DFT results

We ran B2GP-PLYP-D3(BJ)//ωB97X-D3(BJ) on the gas-phase dissociation BF2Cl → BF2 + Cl (remark: not checked against measurements) and found that its bond dissociation energy at 0 K is 5.13 eV. When a Zn atom (bonded to 4 O; 3.46 Å from the defect) at an O vacancy holding two H (charge +2; as one H on metal and a hydroxyl; the missing O was bonded to 1 In and 2 Zn; nearest metals Zn at 1.9 Å, In at 2.2 Å, Zn at 2.4 Å, In at 3.1 Å and Zn at 3.6 Å) in amorphous multicomponent oxide with In, Ga and Zn cations in a mole ratio of 2:1:3 is calculated with r²SCAN (remark: such values missed their lab check; a learned potential made the glass), the C_Q (e²qQ/h) of ⁶⁷Zn is 17.4 MHz and the ηQ is 0.79.